crystal	space group	system	theory	remark	result
Rh$_4$CoNi$_5$(110) surface	C2/m	10.5 Å film	HSE06	doubtful: the run may have ended in a false, metastable or unconverged electronic or spin state	density of states within about 0.2 eV of the Fermi energy 0.348 states/eV per atom; near-E$_F$ spin polarization -34.96 %
Ti$_3$MoRu$_2$	P4/mmm	-	HSE06	-	density of states within about 0.2 eV of the Fermi energy 0.517 states/eV per atom
YRu2CP	Cmcm	(100) surface, 5.6 Å film	HSE06	-	density of states within about 0.2 eV of the Fermi energy 0.489 states/eV per atom
CrNi5	P-62m	-	LDA	-	density of states within about 0.2 eV of the Fermi energy 1.507 states/eV per atom; maximum local spin moment 0.003 Bohr magnetons
HfTa3WC5	I4mm	(110) surface, 4.5 Å film	rev-vdW-DF2	doubtful	density of states within about 0.2 eV of the Fermi energy 0.446 states/eV per atom
Mg$_6$Sn$_5$Bi(001) surface	Immm	7.2 Å film	r²SCAN	doubtful	density of states within about 0.2 eV of the Fermi energy 0.394 states/eV per atom
Ca$_3$Ga$_4$Al$_2$(010) surface	C2/m	4.4 Å film	LDA	-	density of states within about 0.2 eV of the Fermi energy 0.688 states/eV per atom
Ag$_2$CuAl$_4$	Imm2	-	PBEsol	-	density of states within about 0.2 eV of the Fermi energy 0.338 states/eV per atom; shear modulus (VRH average) 30.46 GPa; Hill Young's modulus E$_H$ 83.25 GPa; VRH Poisson's ratio 0.366; polycrystalline longitudinal sound velocity 4.922 km s⁻¹; polycrystalline shear wave velocity 2.260 km s⁻¹